Calculated properties

With DFT-LDA, we obtain for RP-phase Sr3Hf2O7 ((001) film at +2% biaxial strain, space group Cmc21, the ideal Ruddlesden-Popper cell's axes a ≤ b) (remark: the same calculation in PBEsol on the r2SCAN+rVV10 structure missed its lab check) an optical permittivity along a of 4.23, an optical permittivity along b of 4.23 and an optical permittivity along c of 4.18. With ωB97X-D3(BJ), we obtain for the gas-phase protolysis Pt(acac)2 + HCl → Pt(acac)Cl + Hacac (Hacac: acetylacetone (enol), acac: acetylacetonate) an activation entropy at 298 K and 1 bar (from separated reactants, singlet path) of -132.6 J/(mol K) and a zero-point contribution to the activation enthalpy (from separated reactants, singlet path) of -0.1 kJ/mol.